Calculated properties

Compound & Symmetry & Case & Functional & Remark & Result \\
\hline
Cu$_{2}$V$_{3}$ & Fmmm, #69 & - & SOGGA & - & density of states within about 0.4 eV of the Fermi level 0.780 states/eV per atom \\
triclinic TaBiO$_{4}$ & - & - & DFT (r2SCAN) & - & formation energy -2.45 eV per atom \\
ZrAuGa & Pnma & (010) surface, 8.0 Å film & HISS & doubtful: it includes the strain energy of another functional's geometry & surface energy 2.07 J/m² \\
Sn$_{4}$PtIrSr$_{2}$ & Amm2, #38 & - & hybrid DFT (HSE06) & - & density of states within about 0.4 eV of the Fermi level 0.317 states/eV per atom \\
AuAgSn2 & P21/m & (001) surface, 21.1 Å film & DFT (PBEsol) & - & work function 4.21 eV \\
WNbSi$_{2}$C$_{4}$(11$\bar{2}$0) surface & P3m1, #156 & film 7.8 angstroms in thickness & vdW-DF2 & doubtful: it includes the strain energy of another functional's geometry & surface energy 1.60 J/m² \\
RbSO4F & P-1 & Cl substituting for O (site 4 of 4), 1 in 16 & DFT-LDA & - & net spin moment of the cell 1 μB; largest spin moment on one atom 0.375 μB \\
Sc$_{2}$O$_{2}$ClBr & Pmm2, #25 & two-dimensional (2D) nanosheet, thickness of 3 layers & rVV10 & doubtful & electron affinity 4.56 eV \\
In$_{2}$AgAu$_{9}$ & P4/mmm, #123 & Co substituting for Au (CoAu) (site 2 of 4), substituted fraction x = 1/18 & DFT (r2SCAN) & - & lattice constant a 4.128 Å; lattice constant c 12.57 Å; mean distance from the doped site to its 12 nearest neighbours 2.907 Å; change in volume per atom -1.191 % \\
L10 FeNi & - & vanadium substituting for Fe, substituted fraction x = 1/16 & DFT (PBEsol) & doubtful & density of states within about 0.4 eV of the Fermi level 0.804 states/eV per atom; spin polarisation near the Fermi level -24.48 %; net spin moment of the cell 45.52 μB; largest spin moment on one atom 2.619 μB \\
GaSc$_{3}$(311) surface & Pm$\bar{3}$m, #221 & film 7.8 angstroms in thickness & r2SCAN+SOC & - & work function 3.36 eV \\
FeHfB$_{4}$(110) surface & Cmmm, #65 & film 11.1 angstroms in thickness & WC & - & work function 5.24 eV \\
PtKF$_{6}$(11$\bar{2}$0) surface & R$\bar{3}$, #148 & film 11.2 angstroms in thickness & DFT (r2SCAN) & - & work function 8.69 eV \\
ReRb$_{2}$Cl$_{6}$(111) surface & Fm$\bar{3}$m, #225 & film 23.0 angstroms in thickness & LDA (VWN) & not the ground state & magnetic moment 0.33 μB per atom \\
SnSr$_{4}$P(101) surface & P4/mmm, #123 & film 4.4 angstroms in thickness & HSE12 & - & work function 2.16 eV \\
Sn$_{2}$PbCs$_{2}$Te$_{4}$ & C2/m, #12 & - & DFT (r2SCAN) & - & hole mass (harmonic mean over directions) 0.504 m_e \\